First-principles data

r2SCAN+D3(BJ) run on SrZnO₂ in P3₁21, No. 152 finished: formation energy = -2.33 eV/atom
LDA run on ordered SrSe₀.₅Te₀.₅ in R-3m, No. 166 (remark: doubtful: it includes the strain energy of another functional's geometry) finished: formation energy = -1.91 eV/atom